Calculated properties

formula, symmetry, case, functional, remark, result
hydroxylated wz-ZnO(0001) with 5.6 bridging OH per nm², -, "etch step *Zn + *OH + HF(g) + NH3(g) → *Zn-F + H2O(g) + NH3(g) (HF turning OH into H2O, with NH3 as the proton's relay), 1.08 nm² cell", rev-vdW-DF2//r2SCAN+rVV10, not checked against measurements; a higher saddle may lie on the way; a lower path may exist; the polar slab has an unscreened field; the saddle covers only a later part of the step; the saddle covers only part of the step, reverse barrier from the adsorbed products 0.25 eV
Sb-doped anatase TiO2 (I41/amd) with 1.56% of the Ti sites substituted (4.6×10²⁰ cm⁻³), -, "periodic array of neutral dopants, at the undoped r2SCAN lattice, no spin-orbit coupling", TASK on r2SCAN geometries, not checked against measurements, "EF − EC (rigid-band approximation, undoped host at the same electron concentration) 0.202 eV; N(EF) of the undoped host with rigid bands filled to the same electron concentration 3.8e+21 per eV per cm³"
titanium aluminide (TiAl), P4/mmm, "freestanding [110]-oriented nanowire, 0.93 nm in diameter,, indices of the four-atom cell, 12 atoms per repeat, as Al6Ti6", RPBE on rescaled r2SCAN geometries, not checked against measurements, energy ΔE above the bulk crystalline phase (T = 0 K) 0.816 eV atom⁻¹; excess energy per unit nominal surface area at 0 K 1.86 J/m2
hexagonal La2O3, P-3m1, "Ge on La's site next to N on O's site, in its lowest form at each charge", r2SCAN, not checked against measurements, "relaxation volume ΔV_rel of the +3 charge state, Fermi energy at the valence band edge 6.1 Å3; relaxation volume at charge +3, Fermi level at the bottom of the conduction band 7.0 Å3"